DFT results

Compound; Case; Theory; Remark; (0/-1) charge transition level above the VBM of 4H-SiC [eV]
H_i near the SiO2/4H-SiC(0001) and (000-1) interfaces (structure model 3); interface 2, 4H-SiC(000-1) (C face) against a-SiO2, site 2.4 Å into the SiO2, nearest neighbours 1 O for charge +1 and 1 O for charge -1; DFT-r2SCAN; "one site in one model; includes a wider rearrangement of the stack; its rebonding leaves an atom further out short of a bond; involves a charge that breaks a bond of the interface's own; the H stays a proton, with its electrons on the stack's own atoms; the same calculation in HSE06 missed its lab check"; 1.58